Calculated properties

When the breaking of the Ge-O bond in a cluster model of GeO₂, GeCl₂(OH)-OGeH₃, by HF with H₃O⁺ participation in the aqueous phase (3 further explicit waters, etchant at 1 mol/L, its parts already together, associative path) is calculated with ωB97M-V/C-PCM//B3LYP-D4 (remark: this method missed its lab check), the Gibbs energy of activation at 25 °C taken as the largest increase from the reactants or any preceding minimum is 61.6 kJ/mol and the base-10 logarithm of the per-bond Eyring rate in s⁻¹ at 25 °C and a pre-associated etchant concentration of 1 mol L⁻¹ is 2.0.